First-principles data

Crystal, Symmetry, Case, Method, Mean electron mass [electron masses]
MgZn4S4Se, R3m, -0.75% uniaxial strain along [1-100], DFT-LDA, 0.17
CaZnSeTe, P3m1, -, LDA+SOC, 0.11
Sn2S3Se, Imm2, -1.2% uniaxial strain along [100], GLLB-SC, 0.41
Li2SnWO6, P4/m, -, GGA-PBE, 0.37